Simulation summary

| formula | case | functional | remark | result |
|---|---|---|---|---|
| amorphous SiO2 with 1.4 free OH groups per square nanometre | ligand transfer O* + NbCl5 → O-NbCl4* + Cl*, which hands Cl to a top Si atom (originally bonded to 4 O), 1.45 nm² surface cell | r²SCAN+rVV10 | one patch of a glass that a learned potential made; the site is in a strained three-membered ring; the surface is metastable, as it has a lower form | ZPVE correction to the activation barrier from the adsorbed state -0.02 eV; ΔZPE‡ (separated reactants → TS) -0.01 eV; ΔZPE of adsorption before reaction 0.02 eV; zero-point contribution to the reaction energy, referenced to the separated reactants and taken to the product 0.03 eV |
| Si(110) with a monolayer of H (one on each outermost Si atom) | etch step (*Si)(*SiH)2SiF + H2O(g) → (*SiH)2SiF(OH) + *SiH (H2O breaking the Si-Si back bond), 1.25 nm² surface cell | r²SCAN+rVV10 | - | change in zero-point energy from the adsorbed reactant to the transition state -0.01 eV; zero-point correction to the barrier measured from the separated reactants 0.04 eV; ΔZPE for reactant adsorption 0.05 eV; vibrational zero-point correction to the product energy with respect to the infinitely separated reactants 0.00 eV |
| H-covered pseudomorphic Si0.5Ge0.5(001)-2×1 with the in-plane lattice of Si, film strain −2.0% | reaction Ge2H6(g) + H* → GeH3* + GeH4(g) (exchange with a surface group; the molecule's Ge atom gives one of its own H atoms to the leaving group, and takes the surface's) at a surface Si atom, 2.36 nm² surface cell | r²SCAN+rVV10 | one random arrangement of the alloy | difference in zero-point energy between the transition state and the adsorbed state -0.08 eV; difference in zero-point energy between the transition state and the separated reactants -0.05 eV; zero-point correction to E_ads before reaction 0.03 eV; zero-point energy correction to the reaction energy from the separated reactants to the separated products -0.02 eV |